With HSE06 ΔSCF on r²SCAN geometries, we obtain for interstitial O in monoclinic HfO2 (P21/c) (charge 0, on the O site with 3 Hf at 2.04 to 2.14 Å, atom: O with 1 O at 1.49 Å and 3 Hf at 2.15 to 2.28 Å, bonded to the defect's own O) (remark: such values missed their lab check) a core-level O 1s binding-energy shift (relative to the same site in the perfect crystal) of 2.77 eV and a core-level O 1s binding-energy shift (relative to the mean over O's sites in the perfect crystal) of 2.51 eV.

With transition-state theory on r²SCAN+rVV10, we obtain for the reaction O-H* + (O)2Zr(NMe2)2* → (O)3Zr(NMe2)* + HNMe2 (later ligand exchange; following O-H* + Zr(NMe2)4 → O-Zr(NMe2)3* + HNMe2 and then O-H* + O-Zr(NMe2)3* → (O)2Zr(NMe2)2* + HNMe2; the grafted Zr is bonded to four O of the surface) on hydroxylated monoclinic ZrO2(-111), with 4.5 bridging OH per nm² (1.33 nm² cell) (remark: this method missed its lab check on barriers; may be largely strain; the products lie above the transition state) a log10 of the rate constant of crossing the barrier in s⁻¹ (from an intermediate, 100 °C) of 4.0, a log10 of the rate constant of crossing the barrier in s⁻¹ (from an intermediate, 200 °C) of 5.8, a log10 of the rate constant of crossing the barrier in s⁻¹ (from an intermediate, 300 °C) of 6.9 and a log10 of the rate constant of crossing the barrier in s⁻¹ (from an intermediate, 400 °C) of 7.7.

Calculations on the gas-phase dissociative electron attachment e⁻ + In(CH2Ph)Cl2 → In(CH2Ph)Cl + Cl⁻ with PBE0-D3(BJ)//ωB97X-D3(BJ) (remark: not checked against measurements) yield a thermochemical threshold energy at 0 K of 0.16 eV.

With r²SCAN+rVV10, we obtain for the band of the bend of OH bonded to Si (the lower in wavenumber of 2 such; one mode per cell) at the reacting site after the step O-H* + O-SiMe2(NMe2)* → (O)2SiMe2* + HNMe2 (earlier: SiMe2(NMe2)2 binds at O-H and loses NMe2 as HNMe2) on amorphous SiO2 surface carrying 4.1 × 10¹⁴ OH/cm² (lateral cell size 1.5 nm²) (remark: one small patch, and a learned potential made the glass; the product may have lower forms) a share of the named motion in the band of 58 %.

With DFT-HSE06, we obtain for wurtzite-structure Zn0.67Mg0.33O with 2.08% cation-site occupancy by tin and 2.08% charge-compensating metal-site vacancies (no applied stress, one SQS realization with cell contents Zn30Mg16SnO48) (remark: not checked against measurements; linear only in small strains; functionals disagree widely) an electromechanical coupling kt² of 19.8 %.

With DFT-r2SCAN, we obtain for interstitial O in a-InGaZnO4 at a reduced density of 4.75 g/cm³ (at a site where it rests at charge 0 as a peroxide ion, with O bonded to Zn at 1.95 Å, In at 2.15 Å, and O bonded to Zn at 2.12 Å, In at 2.29 Å, In at 2.31 Å) (remark: a learned potential made the glass; not checked against measurements, and a related check on crystals missed; a single hole may be bound too weakly; one site in one model) a transition level below conduction band (0/-1) of 0.76 eV, a transition level below conduction band (-1/-2) of 0.99 eV, a transition level above valence band (0/-1) of 0.84 eV and a transition level above valence band (-1/-2) of 0.61 eV.

With transition-state theory on r²SCAN+rVV10, we obtain for H2 adsorbed on a full inhibitor layer of acetic acid (bound by AcOH + NH2* → C2H3O2* + NH3; 4.3 per nm²) on amorphous Si3N4 with surface densities of 4.3 NH2 and 4.3 NH per nm² (lateral cell area: 1.16 nm²) (remark: this method missed its lab check on layers' densities and losses; one patch of a glass that a learned potential made; the slab has a lower form) a Arrhenius activation energy of molecular desorption (250 °C) of 0.00 eV, a log10 of the prefactor of molecular desorption in s⁻¹ (250 °C) of 12.6, a log10 of the rate constant of molecular desorption in s⁻¹ (150 °C) of 12.6, a log10 of the rate constant of molecular desorption in s⁻¹ (250 °C) of 12.6, a log10 of the rate constant of molecular desorption in s⁻¹ (350 °C) of 12.6 and a log10 of the rate constant of molecular desorption in s⁻¹ (450 °C) of 12.6.

With rev-vdW-DF2, we obtain for CH3C(CH2)OH adsorbed on Co(0001) (remark: this method missed its lab check on binding energies) a harmonic free energy of adsorption at 10 Pa (200 °C) of 0.16 eV, a harmonic free energy of adsorption at 10 Pa (300 °C) of 0.44 eV and a harmonic free energy of adsorption at 10 Pa (400 °C) of 0.71 eV.

With DFT-r2SCAN, we obtain for O diffusion along the Σ11 (113)[1-10] symmetric tilt grain boundary in fcc Cu (remark: this method missed its lab check) an activation energy including any defect formation (along [1-10]) of 0.74 eV, an activation energy including any defect formation (along [33-2]) of 0.94 eV, an activation energy in the easiest direction minus the bulk's of 0.14 eV and an activation energy in the easiest direction minus the bulk's, plus the segregation energy of -0.54 eV.

Calculations on an interstitial Co atom (Co_i) in orthorhombic Si2 Ti1 (Fddd) with RPBE on r²SCAN geometries (remark: not checked against measurements) yield a solution energy (against bulk Co) of 0.66 eV.

Calculations on a surface W atom (bonded to 10 W, and to N of the adsorbate; level with the adsorbate-free surface's top heavy atom) beside reacted trisilylamine (split into H8NSi3 (on W) and H (on W)) on bare W(110) surface (0.88 nm⁻² coverage) with r²SCAN ΔSCF on r²SCAN+rVV10 geometries (remark: its lab check passed, but had no case like this; other products may be lower) yield a core-level W 4f7/2 binding energy (from the Fermi level, calibrated to one measured line) of 31.32 eV, a core-level W 4f7/2 binding-energy shift (relative to the substrate's own line) of -0.07 eV, an initial-state part of the W 4f7/2 shift (relative to the substrate's own line) of 0.02 eV and a final-state (screening) part of the W 4f7/2 shift (relative to the substrate's own line) of -0.09 eV.

With PBE0-D3(BJ), we obtain for the gas-phase reaction [Sc(SiMe3)3]2 → 2 Sc(SiMe3)3 (remark: not checked against measurements) a dissociation enthalpy at 298 K of 379.7 kJ/mol and a reaction entropy at 298 K and 1 bar of 301 J/(mol K).